Computed values

At the r2SCAN+rVV10 level, the reaction N-H* + VCl4 → N-VCl3* + HCl (first ligand exchange) on β-Si3N4(0001) with 6.0 NH2 and 6.0 NH per nm² (1.50 nm² cell) (remark: not checked against measurements; other bonds change too) shows an energy of reaction between isolated reactants and isolated products of -0.27 eV, an E_rxn with the gaseous product still adsorbed, relative to the separated reactants of -1.11 eV and a product desorption energy of 0.84 eV.